{"formula": "Al2GeO7Si", "sg": "Cm, No. 8", "xc": "DFT-PBE", "ρ [g cm⁻³]": 3.735, "average nearest-neighbor distance [Å]": 1.714, "lattice parameter along the a axis [Å]": 6.429, "unit-cell parameter b [Å]": 7.890, "unit-cell parameter c [Å]": 4.969, "interaxial angle β in the conventional cell [°]": 109.9}
{"formula": "intermetallic FeMnNi2", "sg": "F-43m, No. 216", "xc": "DFT-PBEsol", "remark": "not the ground state", "ρ [g cm⁻³]": 8.526, "average nearest-neighbor distance [Å]": 2.435, "lattice parameter along the a axis [Å]": 5.623, "mean distance between the manganese site and the 8 closest atoms [Å]": 2.435}
{"formula": "ordered Hf0.25Zr0.75Si", "sg": "Pm, No. 6", "xc": "DFT-PBEsol", "ρ [g cm⁻³]": 6.832, "average nearest-neighbor distance [Å]": 2.584, "lattice parameter along the a axis [Å]": 5.260, "unit-cell parameter b [Å]": 3.770, "unit-cell parameter c [Å]": 6.918, "interaxial angle β in the conventional cell [°]": 90.10}
{"formula": "BiInSe2Te", "sg": "R3m, No. 160", "xc": "PBE+D3(BJ)", "ρ [g cm⁻³]": 7.099, "average nearest-neighbor distance [Å]": 2.883, "lattice parameter along the a axis [Å]": 4.168, "unit-cell parameter c [Å]": 28.42, "mean distance between the bismuth site and the 6 closest atoms [Å]": 2.975}
{"formula": "intermetallic CaNi5", "sg": "P6/mmm, No. 191", "expt.": "density 6.5 g/cm³, a = 4.95, c = 3.936 Å (CaCu5 type)", "xc": "DFT-PBE", "ρ [g cm⁻³]": 6.669, "average nearest-neighbor distance [Å]": 2.500, "lattice parameter along the a axis [Å]": 4.935, "unit-cell parameter c [Å]": 3.938, "average distance from the Ni site to the atoms in its nearest-neighbour shell [Å]": 2.443}
{"formula": "t-hafnia", "expt.": "HfO2 (phase not stated): density 10.01 g/cm³", "xc": "DFT (LDA)", "ρ [g cm⁻³]": 11.07, "average nearest-neighbor distance [Å]": 2.051, "lattice parameter along the a axis [Å]": 3.527, "unit-cell parameter c [Å]": 5.075, "min. NN distance for Hf [Å]": 2.051}
{"formula": "intermetallic Cu2AgSn", "sg": "Fm-3m, No. 225", "case": "+2.25% biaxial strain parallel to (001)", "xc": "DFT-r2SCAN", "ρ [g cm⁻³]": 9.348, "average nearest-neighbor distance [Å]": 2.735, "minimum first-shell distance around Ag [Å]": 2.735, "longest Ag–X distance (X = first-shell neighbor) [Å]": 2.735, "strain perpendicular to the (001) plane [%]": -4.074}
{"formula": "B1 lead(II) sulfide", "expt.": "density 7.5 g/cm³ (300 K), a = 5.93 Å (rock salt, 298 K)", "xc": "DFT-PBEsol", "ρ [g cm⁻³]": 7.727, "average nearest-neighbor distance [Å]": 2.951, "lattice parameter along the a axis [Å]": 5.903, "mean distance between the sulfur site and the 6 closest atoms [Å]": 2.951}